{"formula": "a-InGaZnO4", "case": "Zn atom (bonded to 4 O; 3.72 Å from the defect) at an O vacancy holding one H (charge +1; as H on metal; the missing O was bonded to 2 In and 2 Zn; nearest metals In at 2.0 Å, Zn at 2.2 Å, Zn at 2.2 Å, In at 2.6 Å and Zn at 3.2 Å)", "xc": "r2SCAN meta-GGA", "remark": "such values missed their lab check; a learned potential made the glass; the sign means little, as η is near 1", "⁶⁷Zn NMR quadrupolar coupling parameter C_Q [MHz]": 15.8, "ηQ": 0.91}